First-principles data

compound & symmetry & case & functional & remark & result \\
\hline
Nb2 Pt2 S4 Se3 Te1 & P1 & - & r²SCAN+D3(BJ) & - & formation energy -0.7 eV/atom \\
MoP2 & Cmc21 & In substituting for Mo, 25% In & LDA & - & density of states within about 0.4 eV of the Fermi energy 0.283 states/eV per atom \\
Al1 Cu2 Ni3(0001) slab & P$\bar{3}$m1 & 12.3 Å film & LDA & - & workfunction 5.1 eV \\
InSiTe3 & - & neutral Te vacancy in a sheet, 30-atom cell & PBEsol & doubtful & CBM depth below vacuum 4.3 eV \\
Ge7 Si3 Sn6 & Pm & point defect $\mathrm{Sn_{Ge}}^{0}$ (site 2 of 7), 32-atom cell, from the pure elements & r²SCAN+SOC & doubtful: it includes the strain energy of another functional's geometry & formation enthalpy -0.1 eV \\
S7 Se1 Sn3 Zr1 & Pm & ultrathin sheet, 1 layer & MACE-MPA-0+D3(BJ) (machine-learned potential) & - & cleavage energy 0.4 J/m2 \\
Ti5MnIr6 & Immm & V substituting for Ti (next to 8 Ir), 1 in 10 & HSE06 & - & density of states within about 0.4 eV of the Fermi energy 0.337 states/eV per atom; spin polarization ratio near the Fermi energy 4.65 %; total spin moment m$_{s}$ of the cell 7.31 μB; highest spin moment of any atom 4.085 μB \\
LaPdAuGe2 & - & (100) film, about 9 Å thick (on the ordered crystal's own axes) & HSE06 & - & theoretical band gap E$_{g}$ 0.0 eV \\
Ca1 Mg3 Sr2 & - & (110)-oriented film, about 9 Å thick (on the ordered crystal's own axes), with Na for the outermost Ca & HSE06 & - & theoretical band gap E$_{g}$ 0.0 eV \\
Po1 Y1(10$\bar{1}$0) slab & Fm$\bar{3}$m & 7.6 Å film & HSE06 & doubtful: it includes the strain energy of another functional's geometry & surface energy γ 0.6 J/m2 \\
Ta5NbMo6 & Immm & (001) surface, 6.8 Å film & HSE06 & - & workfunction 4.8 eV \\
La2PtCuGe4 & Amm2 & - & r²SCAN+SOC & - & density of states within about 0.2 eV of the Fermi energy 0.326 states/eV per atom \\
Cl2 Se2 Zr1 & C2/m & ultrathin sheet, 2 layers & TASK & - & CBM depth below vacuum 4.0 eV \\
Os4Sb4TeS3 & P1 & - & HSE06 & - & theoretical band gap E$_{g}$ 1.7 eV \\
MnP-type MoAs & Pnma & - & WC & - & atomic volume 16 Å³ per atom \\
As2 Au3 K3 & R$\bar{3}$m & - & sX-LDA & - & theoretical maximum gap around the Fermi energy 1.504 eV; theoretical E$_{LUMO}$ − E$_{HOMO}$ 1.504 eV \\
CrRh2 & P-62m & - & PBEsol & - & elastic constant C$_{33}$ 477.4 GPa; elastic constant C$_{44}$ 116.4 GPa; Poisson's ratio ν$_{H}$ in the Hill approximation 0.301; longitudinal sound speed in the polycrystalline material 6.488 km/s; transverse acoustic velocity v$_{T}$ in polycrystalline form 3.460 km/s; Debye temperature from elastic constants 492.0 K \\
C2 N2 Ti5 V3 & Cm & point defect $\mathrm{B_{C}}$ (next to 3 Ti and 3 V), 1 in 4 & r2SCAN & - & length of lattice vector a 6.962 angstrom; b lattice parameter 6.857 angstrom; c-axis lattice parameter 6.054 angstrom; mean dopant–neighbour distance over the 6 closest atoms 2.109 angstrom; change in average atomic volume 1.111 % \\
ZrSnSe4 & C2/m & sheet, 1 layer & TM & doubtful: it includes the strain energy of another functional's geometry & formation energy -0.8 eV/atom \\
Cr2 Mn3 V1(110) slab & P4/mmm & 9.9 Å film & HSE06 & - & workfunction 4.8 eV \\
Magnéli phase tetratitanium heptoxide & - & point defect $\mathrm{Nb_{Ti}}$ (site 4 of 4), 1 in 16 & r2SCAN & - & length of lattice vector a 5.589 angstrom; b lattice parameter 6.965 angstrom; c-axis lattice parameter 7.103 angstrom; mean dopant–neighbour distance over the 6 closest atoms 2.066 angstrom; change in average atomic volume 0.807 % \\
CdZn4S2Se3 & R3m & - & LDA & - & harmonic mean of the directional hole effective masses 0.216 m_0 \\
Al1 Mg1 Pt2 & P4/mmm & point defect $\mathrm{Pt_{Al}}^{0}$, 32-atom cell & r²SCAN+SOC & - & density of states within about 0.4 eV of the Fermi energy 0.241 states/eV per atom \\
AgCu7 & Fmmm & Zn substituting for Ag, 1 in 4 & PBEsol & - & density of states within about 0.4 eV of the Fermi energy 0.298 states/eV per atom \\
Rb4HfTe4 & I-42m & (110) surface, 20.9 Å film & HSE06 & - & valence band maximum below the vacuum level 4.6 eV \\
FeCo4Pt6Cu & Pmm2 & - & HSE06 & doubtful: the cell isn't fully relaxed & formation energy -0.5 eV/atom \\
Ag1 Ba1 Bi1 & P$\bar{6}$m2 & point defect $\mathrm{Kr_{i}}^{0}$, 24-atom cell, from the pure elements & HSE06 & doubtful: it includes the strain energy of another functional's geometry & formation enthalpy 2.6 eV \\
GaBNP & - & neutral N vacancy in a sheet, 32-atom cell & r2SCAN & doubtful & valence band maximum below the vacuum level 4.2 eV \\
ScGeTe3 & P21/m & sheet, 1 layer & r²SCAN+rVV10 & - & formation energy -0.6 eV/atom \\
Ca3InGa & Cmcm & (001) surface, 7.9 Å film & HSEsol & doubtful & density of states within about 0.2 eV of the Fermi energy 0.664 states/eV per atom \\
Al5 Rh4 Ta1 & P4/mmm & point defect $\mathrm{Zn_{Al}}$ (site 1 of 3), 1 in 20 & r2SCAN & - & density of states within about 0.4 eV of the Fermi energy 0.272 states/eV per atom \\
Bi1 Cu1 Sn1 Te3(010) slab & P2$_{1}$/m & 4.2 Å film & LDA & doubtful: it includes the strain energy of another functional's geometry & surface energy γ 0.3 J/m2 \\